First-principles data

When L12 MnNi₃ (Pm3̄m) is calculated with GGA-PBEsol, the DOS within ~0.2 eV of EF is 1.109 states/eV per atom, the mean Fermi velocity ⟨vF⟩ is 2.244 10⁵ m/s, the spin polarization ratio near the Fermi energy is 11.80 %, the Hill-averaged shear modulus GH is 109.2 GPa, the VRH Young's modulus is 278.4 GPa and the elastic modulus C11 is 296.5 GPa.
We ran GGA-PBE on Ti₃Nb₂CN₄ (R3m) (uniaxial strain ε = +1% along [0001]) and found that its DOS within ~0.2 eV of EF is 0.353 states/eV per atom.
When SiPt (I4̄m2) (using the SiSn cell parameters) is calculated with GGA-PBE, the DOS within ~0.2 eV of EF is 0.646 states/eV per atom and the mean Fermi velocity ⟨vF⟩ is 6.004 10⁵ m/s.
When SrCaAl2O6 (P4/mmm) is calculated with GGA-PBEsol, the DOS within ~0.2 eV of EF is 0.635 states/eV per atom.
We ran GGA-PBEsol on BaCaSi4 (P2/m) (+2% uniaxial strain along [010]) and found that its DOS within ~0.2 eV of EF is 0.213 states/eV per atom.
When BaPbZrNbO₆ (Pmm2) is calculated with GGA-PBEsol, the DOS within ~0.2 eV of EF is 0.288 states/eV per atom.
When C16 Zr2Ni (I4/mcm) (+1.6% biaxial strain in the (001) plane) is calculated with TPSS, the DOS within ~0.2 eV of EF is 1.133 states/eV per atom.
We ran GGA-PBEsol on MgCdGa (I-4m2) (on the lattice of MgCdSi) and found that its DOS within ~0.2 eV of EF is 0.416 states/eV per atom and its mean Fermi velocity ⟨vF⟩ is 11.33 10⁵ m/s.
We ran GGA-PBE on AgAu₂ (Immm) and found that its DOS within ~0.2 eV of EF is 0.259 states/eV per atom and its mean Fermi velocity ⟨vF⟩ is 12.24 10⁵ m/s.
When HfTaN2 (P-6m2) is calculated with r²SCAN+rVV10, the DOS within ~0.2 eV of EF is 0.459 states/eV per atom and the mean Fermi velocity ⟨vF⟩ is 3.591 10⁵ m/s.
When tungsten mononitride (I4/mmm) (under biaxial strain of +2.4% in the (001) plane) is calculated with LDA, the DOS within ~0.2 eV of EF is 0.515 states/eV per atom, the energy relative to the unstrained structure is 29.23 meV atom⁻¹ and the direction-averaged in-plane stress σip (positive for tension) is 15.68 GPa.
We ran SCAN on SrCuSb (P6₃/mmc) and found that its DOS within ~0.2 eV of EF is 0.052 states/eV per atom.